Si: silicon with 2 B added and 3 Si removed, in charge state −1, structure 40b3bb; PBEsol; energy referenced to the starting point: -0.37 eV
HfO2: polar orthorhombic HfO2 with 3 O removed, in charge state +2, structure 8650d8; PBEsol; energy referenced to the starting point: -0.05 eV